formula	symmetry	case	functional	shear modulus [GPa]	Young's modulus [GPa]
Mn3Ga2C	P4_132, No. 213	-	DFT-r2SCAN	85	210
Li4CuGa2SbS8	Pmn2_1, No. 31	-	r²SCAN+rVV10	20	53
Sc3Ti5N8	R-3m, No. 166	-	DFT-r2SCAN	193	466
Pd3SbS5	P212121	-	DFT-r2SCAN	29	75
CaMg4O5	C2/m	-	DFT-r2SCAN	110	265
Cu4Se3	P63/m	-	DFT-r2SCAN	12	32
LiMg2Pd	Fm-3m, No. 225	-	DFT-r2SCAN	30	77
Sr3Bi4O9	P2_1/m, No. 11	-	r²SCAN+rVV10	29	74
MgWN2	P-6m2	-	DFT-r2SCAN	209	500
Ge11Se20F4	P-4, No. 81	-	r²SCAN+rVV10	11	27
Ti3SnC	Cmcm, No. 63	-	DFT-r2SCAN	86	214
ScHf7TiN11	Cm, No. 8	-	DFT-PBEsol	124	318
WFeGe	F-43m	-	r²SCAN+rVV10	121	311
BiO2	Pna2_1, No. 33	-	r²SCAN+rVV10	45	113
Ca5YGe3	Imm2, No. 44	-	DFT-PBEsol	25	62
Zn3Re4Si5O6N10	R3m, No. 160	non-spin-polarized	DFT-r2SCAN	152	386